Calculated properties

Compound  Space group  System  Method  Result
TiWAlC  P-6m2  at 8 GPa  PBEsol  length of lattice vector a 2.961 angstrom; lattice parameter c 13.38 angstrom; crystal density 8.848 g/cm3; average nearest-neighbor distance 2.242 angstrom; mean distance between the titanium site and the 3 closest atoms 2.053 angstrom
ordered W₀.₅Mo₀.₅Se₂  -  2D slab  HSE06@PBE  ionization potential (IP) 5.36 eV